Calculated properties

| compound | space group | method | result |
|---|---|---|---|
| Tb3Mn2C6 | P63/m | r2SCAN meta-GGA | resistivity times mean free path along worst axis 43.3 ×10⁻¹⁶ Ω m²; spin polarisation of current -5 % |
| Cs2KGdAt6 | Fm-3m | r2SCAN+rVV10 | magnetic moment 0.70 μB per atom |
| NiPd6Pt | P4/mmm | r2SCAN meta-GGA | volume 14.5 Å³ per atom |
| Ba2(C2HO4)2(C2O4)·2H2O | P21/c | r2SCAN+rVV10 shifted to the HSE06 gap | refractive index at long wavelengths 1.59; electronic permittivity 2.54; refractive index at 589 nm 1.61; birefringence at long wavelengths 0.100; birefringence at 589 nm 0.108; Abbe number 54 |